Simulation summary

| Formula | Symmetry | System | Functional | Remark | Result |
|---|---|---|---|---|---|
| amorphous mixed oxide of indium, gallium and zinc in the atomic proportions 2:1:3 | - | O atom (bonded to 2 In and 2 Zn at 2.04 to 2.20 Å), quenched structure 5, no defects | r2SCAN with semicore states | such values missed their lab check; a learned potential made the glass | C_Q(¹⁷O) -2.84 MHz |
| titanium carbide | Fm-3m | Cd on the C site | r²SCAN | not checked against measurements | heat of solution of cadmium (references: bulk Cd, diamond-phase carbon) 5.73 eV |
| monoclinic hafnium oxide | - | Lu on the Hf site, charge 0, spin 1/2, about C1 symmetry, nucleus: Lu with 7 O at 2.14 to 2.33 Å, part of the defect, 2.25 Å from the atom with the most spin | r2SCAN on HSE06 geometries | a lower, rearranged state exists | local spin population from Voronoi analysis 0.009 electrons |
| Ru in place of one Si atom in the top plane of the Si/Ti-terminated Ti5Si3(0001) surface | - | - | rev-vdW-DF2 | this method missed its lab check on pure metals; reference state: run without spin, though it may be magnetic | energy of the impurity at this site relative to the same kind of site 5.1 Å deep (negative means more stable here) -0.51 eV |
| 4H-silicon carbide | P63mc | Mg on the Si site complexed with P on the Si site, 4H polytype, charge +1, spin 1, on the quasi-cubic site of Si and the quasi-cubic site of Si, about C1 symmetry, nucleus: C with 3 Si at 1.85 to 1.87 Å and 1 Mg at 2.15 Å, with the most spin | r2SCAN on HSE06 geometries | in a test radical the isotropic part was over 25% off the all-electron value | ¹³C isotropic hyperfine parameter a_iso 36.6 MHz; anisotropic ¹³C HFC A_aniso (A∥ = A_iso + 2A_aniso) 23.5 MHz |
| amorphous Si3N4 surface bearing 4.3 F nm⁻² and 4.3 NH nm⁻² | - | Cl atom (bonded to Al; one of 3 alike) of intact adsorbed AlCl3, at a coverage of 0.86/nm² | PBEsol ΔSCF on r2SCAN+rVV10 geometries | its lab check passed, but had no case like this; one small patch, and a learned potential made the glass; the surface is metastable, as it has a lower form | BE(Cl 2p3/2) relative to E_vac of the surface prior to adsorption (single-line experimental calibration) 203.71 eV |
| germanium | - | substitutional Ta atom, q = +1, Ta displaced from the lattice site on relaxation, similar to a vacancy–interstitial complex | GGA-PBEsol | from a small supercell, whose images affect the defect strongly; the host's gap nearly or wholly closes in this functional; the force constants are rough; sensitive to a small gap between the defect's levels | on-site force constant of Ta along the softest direction 11.2 eV/Å²; middle eigenvalue of the on-site force-constant matrix of Ta 13.5 eV/Å²; on-site force constant of Ta along the stiffest direction 15.1 eV/Å² |
| hydroxylated bixbyite Y2O3(111) (3.1 bridging OH/nm²) after adsorption of 4.1 HCl/nm² | - | reaction HCl(g) → HCl(surface, split or whole), 1.94 nm² supercell | r2SCAN+rVV10 | not checked against measurements; a rebuilt layer, which a real surface needn't reach | cumulative average reaction energy up to this coverage, starting from zero -2.19 eV; mean energy change of the reaction on going from 3.1 nm⁻² to this coverage -1.34 eV |
| SiO2(101) (α-cristobalite, 4.9 single silanols/nm²) | - | band of the C-H stretch of CH bonded to two C and Ru (mixed with the antisymmetric C-H stretch of CH3 bonded to C; one mode per cell) at the reacting site after the step O-H* + Ru(EtCp)(dmpd) → O-Ru(dmpd)* + EtCpH (dmpd = 2,4-dimethylpentadienyl), 1.6 nm² surface cell | GGA-PBEsol | the product may have lower forms | mean bond length ⟨r⟩ of the stretching bonds 1.100 Å |
| orthorhombic Sb2Se3 | Pnma | B on Se's site, on the 4c site with 5 Sb neighbours at a mean 3.00 Å | DD-RSH-CAM | - | shortest B–Se separation, defect charge +5 1.91 Å; Δr(B) from the lattice site, q = +5 3.20 Å; shortest B–Se separation, defect charge +3 2.03 Å; Δr(B) from the lattice site, q = +3 2.52 Å; shortest B–Se separation, defect charge +1 2.02 Å; Δr(B) from the lattice site, q = +1 2.94 Å |
| clean W(110) | - | C atom (in CH3; bonded to 3 H, and to 3 W of the surface; one of 3 alike) of the adsorbed product of the step AlMe* → Al* + Me* (earlier: AlMe3 monomer dissociates at its bond to Me, then the fragment gives Me to the face), at a coverage of 0.88/nm² | PBEsol ΔSCF on r2SCAN+rVV10 geometries | its lab check passed, but had no case like this; the product may have lower forms | C 1s BE (vs. E_F, one-point calibration to experiment) 284.53 eV |
| bixbyite indium oxide | Ia-3 | interstitial F atom complexed with an interstitial H atom, charge +1, spin 1/2, about C1 symmetry, nucleus: H with 1 O at 0.98 Å, part of the defect, 7.64 Å from the atom with the most spin | DD-PBE0 on HSE06 geometries | the defect's images may have set the spin's place | A_iso(¹H) -0.04 MHz; ¹H anisotropic hyperfine constant b (A∥ = a + 2b) 0.39 MHz; local spin population from Voronoi analysis 0.000 electrons |